Q: What does r²SCAN give for In$_{3}$Mg$_{2}$Ca (P6$_{3}$/mmc)?
A: The density of states at the Fermi energy is 0.37 per eV per atom.